Crystal, Space group, System, experimental value, Theory, E_vac − EF [eV]
(11-20) WC-type niobium nitride surface, P-6m2, 5.9 Å slab, NbN (phase not stated): work function = 3.92 eV, r²SCAN, 4.09